Calculated properties

Compound	System	Theory	Remark	Result
protolysis reaction TiBr4(g) + HN(CH3)2(g) → Ti(N(CH3)2)Br3(g) + HBr(g)	-	ωB97X-D3(BJ)	-	Ti-N distance (new bond in the first product) 1.81 Å; Ti-N Mayer bond order (new bond in the first product) 1.26; Hirshfeld charge on the Ti in the first product 0.36 e; H-Br distance (new bond in the second product) 1.42 Å; H-Br Mayer bond order (new bond in the second product) 0.99
a free-standing (111) film of 5 cation layers cut from polar orthorhombic (Pca21) HfO2	polar axis c, at -1.5% biaxial strain, with 1 × (OH⁻ added on the positive face and H⁺ added on the negative face) per 44 Å² cell	r²SCAN on r²SCAN+rVV10 geometries	not checked against measurements	surface energy (mean of both faces, relative to the equally strained crystal and free H2O at 0 K) 0.96 J/m2; energy relative to the bulk monoclinic (P21/c) phase without strain and free H2O at 0 K 350.4 meV per cation; energy of the equally strained crystal that it was cut from relative to the bulk monoclinic (P21/c) phase without strain 88.7 meV per cation; energy change from the bare film (per pair of charges put on the faces, taking up H2O, negative if favorable) -2.584 eV
gaseous PH2(OtBu)	name: (tert-butoxy)phosphine	ωB97M-V//ωB97X-D3(BJ)	-	change in the cation's energy on relaxing from the neutral's geometry -1.06 eV
clean Si(001)-(2×1) surface	band of the rock of CH3 bonded to Si (mixed with the wag of SiH2 bonded to C and Ge; 2 modes per cell) at the reacting site after the step SiH3CH3(g) → SiH2CH3* + H* (at the two atoms of one dimer (bare Si and bare Ge)), supercell cross-section 2.4 nm²	r²SCAN+rVV10	the product may have lower forms	share of the named motion in the band 61 %